Calculated properties

1. In5P3Sb2 (C2), neutral point defect Sb_P (site 1 of 2), 30-atom cell, from the pure elements: LDA (remark: doubtful: it includes the strain energy of another functional's geometry) E_form 0.13 eV
2. SnLa4SbSe2 (P2/m), neutral point defect v_Sb, 32-atom cell, from the pure elements: SevenNet-l3i5 (machine-learned potential) E_form 3.25 eV
3. SnGe3 (C2/m), neutral point defect Sn_Ge (site 6 of 6), 32-atom cell, Sn-rich: r2SCAN E_form 0.17 eV
4. BiScS2 (P1), neutral point defect v_S (site 4 of 4), 32-atom cell, from the pure elements: r2SCAN (remark: doubtful: a reported test of magnetic order or of stability may not show what is said of it) E_form 3.22 eV